[r2SCAN] CInTi2 MAX phase, (11-20) surface, 7.8 Å film: average DOS within approximately ±0.2 eV of the Fermi level = 0.769 states/eV per atom